Within r²SCAN, CdGa₂SnO₆ [P6̄m2] is found to have a formation enthalpy of -1.36 eV per atom.